Calculated properties

Calculations on ordered Hg₀.₅Cd₀.₅Te (R3m, no. 160) with DFT (r2SCAN) yield a bulk modulus B of 40 GPa.